Computed values

Within r²SCAN, Zr incorporated on the Ca sublattice in Ba$_{2}$SrCa (F$\bar{4}$3m) (1 out of 8) is found to have a density of states within about 0.4 eV of the Fermi level of 1.411 states/eV per atom.
Within HISS, Hf$_{2}$ZrRu$_{3}$Ge$_{2}$Si (Amm2) is found to have a density of states within about 0.4 eV of the Fermi level of 0.285 states/eV per atom.
Within PBEsol+D3, Bi3Sb3Se2Te7 (Cm) is found to have a computed widest gap near the Fermi level of 0.409 eV and a computed gap between filled and empty levels of 0.409 eV.
Within HSE06, Ca incorporated on the Ba sublattice in BaZn$_{5}$ (Cmcm) (1 out of 4) is found to have a substitution energy of 0.23 eV.
The (100) surface of Ir2Zn2B (P4/mbm) (8.5 Å film) was studied in r2SCAN+SOC (remark: doubtful), where its density of states within about 0.2 eV of the Fermi level equals 0.397 states/eV per atom.
Within HSE06, MgFe$_{4}$Rh$_{5}$(110) surface (P4/mmm) (4.2-Å-thick slab) is found to have a density of states within about 0.2 eV of the Fermi level of 0.356 states/eV per atom, a spin polarisation near the Fermi level of -37.63 % and a largest spin moment on one atom of 3.654 μB.
TeSe (P2$_{1}$2$_{1}$2$_{1}$) was studied in PBEsol (remark: doubtful: this method may have relaxed the cell to another structure than the given one), where its volume equals 28.5 Å³/atom.
BaAlSiH (P3m1) was studied in HSE06, where its computed band gap equals 1.24 eV.
Ag incorporated on the Au sublattice in Au$_{2}$Cu$_{13}$ (P$\bar{1}$) (1 out of 4) was studied in HSE06, where its substitution energy equals 0.46 eV.
MnAu$_{12}$Ag$_{3}$ (P4/mmm) was studied in vdW-DF2 (remark: doubtful), where its density of states within about 0.4 eV of the Fermi level equals 0.339 states/eV per atom.
Within LDA, Lu incorporated on the Mg sublattice (site 2 of 2) in MgBiO$_{3}$ (R3) (1 out of 8) (remark: doubtful: it includes the strain energy of another functional's geometry) is found to have a substitution energy of -2.41 eV.
Within HSE06, a neutral I monovacancy (site 2 of 2) in CuFeI$_{4}$ (C2) (calculated in a cell of 36 atoms) (remark: doubtful) is found to have a computed widest gap near the Fermi level of 1.388 eV.
Within HSE03, RuRh$_{5}$Al$_{6}$(001) surface (Immm) (18.9-Å-thick slab) is found to have a work function of 4.69 eV.
P substituting for S (next to 3 Ba and 3 Ca) in Ba2CaS3 (P-3m1) (1 in 12) was studied in PBEsol, where its net spin moment of the cell equals 1 μB and its largest spin moment on one atom equals 0.484 μB.
Within r²SCAN, a neutral Co monovacancy in Nb$_{3}$Co (Pm$\bar{3}$n) (calculated in a cell of 32 atoms) is found to have a mean outward shift of the defect site's first shell of neighbours of 0.027 Å and a largest shift of a host atom of 0.029 Å.
Within BLYP, the (100) surface of SrCaMgAsSb (Cmc21) (9.0 Å film) is found to have an ionization potential of 3.03 eV.
Neutral antisite As on the S sublattice (site 1 of 2) in Y$_{6}$BiAs$_{2}$S$_{3}$ (P$\bar{1}$) (relative to the pure elements, supercell of 36 atoms) was studied in PET-MAD-S 1.6 (machine-learned potential), where its formation energy equals 0.88 eV.
Within PBEsol, Pd incorporated on the Cu sublattice (site 3 of 3) in Cu$_{2}$C$_{3}$S$_{3}$ (P$\bar{1}$) (1 out of 8) (remark: doubtful: the cells may differ in a second way, such as a distortion that only some of them made, so their differences needn't come from the stated change) is found to have a mean distance from the doped site to its 3 nearest neighbours of 2.298 Å.
Within LDA, a neutral Ge-on-Si antisite (site 2 of 10) in Sn3GeSi10 (Cm) (42-atom cell) is found to have a density of states within about 0.4 eV of the Fermi level of 0.108 states/eV per atom.
IrPdSi$_{2}$(010) surface (Pmc2$_{1}$) (18.2-Å-thick slab) was studied in optB88-vdW, where its work function equals 4.41 eV.
Zn substituting for Al (next to 8 Al, 4 Co, 1 Cu and 1 Ru) in RuCo3CuAl3 (P4mm) (1 in 12) was studied in PBEsol, where its density of states within about 0.4 eV of the Fermi level equals 0.749 states/eV per atom, its spin polarisation near the Fermi level equals -38.10 %, its net spin moment of the cell equals 12.43 μB and its largest spin moment on one atom equals 1.654 μB.
Ru incorporated on the In sublattice in thortveitite-type indium germanate (C2/m) (1 out of 6) was studied in r2SCAN+D3(BJ), where its substitution energy equals 3.48 eV.
Within PBEsol, Hf incorporated on the Gd sublattice (site 1 of 2) in C-type gadolinium oxide (1 out of 16) is found to have a lattice constant a of 10.68 Å, a mean distance from the doped site to its 6 nearest neighbours of 2.115 Å and a change in volume per atom of -1.078 %.
Within PBEsol+DMFT, a neutral Zn monovacancy in CrRu$_{2}$Zn (P4/mmm) (calculated in a cell of 32 atoms) is found to have a largest lasting moment of a d shell in the paramagnet of 0.775 μB and a largest instantaneous moment of a d shell of 2.160 μB.